Ga2AlP3 (P3m1), on the lattice of Ga2AlAs3
functional: PBE
bulk modulus: 42 GPa

AlAsGaP (Pm, #6), -4.5% strain applied along the [010] axis
functional: GFN1-xTB (tight binding)
volume: 21.7 Å³/atom

Cs3AlO3 (P21/c), +4.5% shear strain between [100] and [010]
functional: PBEsol
remark: doubtful
hole mass (harmonic mean over directions): 5.385 m_e

SrHg2 (P6/mmm)
functional: PET-MAD-S 1.6 (machine-learned potential)
shear modulus (Hill average): 14.97 GPa
Young's modulus (Hill average): 38.88 GPa
elastic constant C11: 72.89 GPa
elastic constant C12: 39.48 GPa
elastic constant C13: 17.02 GPa
elastic constant C33: 32.81 GPa